Simulation summary

| formula | space group | theory | computed electronic band gap [eV] |
|---|---|---|---|
| Lu₃Co₂Zn | #123 | HISS | 0.0 |
| Sr₂Ca₂MgCdP₄ | #8 | evGW0@PBEsol | 2.1 |